Calculated properties

formula & symmetry & system & theory & remark & result \\
\hline
Ti3N2O & C2/m & - & HSE12s & - & density of states within about 0.4 eV of the Fermi level 0.335 states/eV per atom \\
S4Sc5Si & I4/m, #87 & - & DFT (PBEsol) & - & energy of formation -1.8 eV/atom \\
CuPt12Ti3 & P4/mmm, #123 & - & DFT (PBEsol) & without LO-TO splitting & top optical phonon 264 cm-1 \\
Bi2GeSe2Te2 & R-3m, #166 & at 4 GPa & DFT (PBEsol) & - & volume 26 Å³/atom \\
CaCl6GeIn2 & R3, #146 & - & AM05 & - & calculated band gap 3.3 eV \\
AsMgNi & F-43m, #216 & - & r2SCAN meta-GGA & - & elastic constant C44 43.67 GPa; Poisson's ratio (Hill average) 0.319; longitudinal speed of sound in a polycrystal 5.389 km/s; transverse speed of sound in a polycrystal 2.781 km/s; elastic Debye temperature 370.1 K \\
HgSSn3Te3 & R3m, #160 & - & MACE-MPA-0 (machine-learned potential) & - & elastic constant C11 58.11 GPa; elastic constant C12 39.52 GPa; elastic constant C13 33.25 GPa; elastic constant C33 55.35 GPa; elastic constant C44 -12.35 GPa \\
Ca2O4Rh & I4/mmm, #139 & - & LAK & - & density of states within about 0.2 eV of the Fermi level 0.300 states/eV per atom; spin polarisation near the Fermi level -92.35 %; largest spin moment on one atom 0.636 μB \\
CdSn2O2Cl2 & C2/m & - & DFT-LDA & - & hole mass (harmonic mean over directions) 1.107 m_e \\
CLu4SSe & Imma, #74 & - & MS-B86bl & - & density of states within about 0.4 eV of the Fermi level 0.426 states/eV per atom \\
Mg2Hg2ZnTe5 & I-4m2 & - & DFT (PBEsol) & - & lowest optical phonon at the zone centre (negative if imaginary) 19.14 cm⁻¹ \\
Ge5Nb2SiTa & C2, #5 & - & DFT (PBEsol) & without LO-TO splitting & top optical phonon 353 cm-1 \\